Computed values

According to PBEsol, a two-dimensional structure of WMoS₄ (ΔL/L_0 = +2% along the in-plane direction orthogonal to a shortest lattice vector, other dimensions clamped) has a VBM depth below vacuum of 5.88 eV.
According to HSE06@PBE, a two-dimensional structure of MgSn₅O₆ (remark: doubtful) has a VBM depth below vacuum of 5.69 eV.
At the PBEsol level, a two-dimensional structure of platinum(IV) selenide shows a VBM depth below vacuum of 5.72 eV.
According to PBEsol+SOC, a two-dimensional structure of InGaS₃ (remark: doubtful) has a VBM depth below vacuum of 6.88 eV.
According to rev-vdW-DF2, a two-dimensional structure of SbVC₂ (remark: doubtful) has a VBM depth below vacuum of 6.10 eV.
At the r2SCAN level, a two-dimensional structure of CrAsS₄ (remark: not the ground state) shows a VBM depth below vacuum of 6.29 eV.
At the PBE level, a two-dimensional structure of As₄P₃Br₃ (uniaxially strained by +2.4% along a shortest lattice vector, transverse dimensions unchanged) (remark: doubtful) shows a VBM depth below vacuum of 5.40 eV.
According to PBEsol, a two-dimensional structure of indium(II) telluride has a VBM depth below vacuum of 5.10 eV.
At the WC level, a two-dimensional structure of potassium fluoride shows a VBM depth below vacuum of 5.99 eV.
At the PBEsol level, a sheet of InS (+2.4% uniaxial strain along a shortest lattice vector) shows a VBM depth below vacuum of 6.34 eV.
According to rSCAN, a two-dimensional structure of vanadium(IV) selenide (in-plane ε_xx = ε_yy = +2%) has a VBM depth below vacuum of 5.97 eV.
According to r2SCAN, a two-dimensional structure of elemental phosphorus (uniaxially strained by +1.6% along a shortest lattice vector, transverse dimensions unchanged) has a VBM depth below vacuum of 5.09 eV.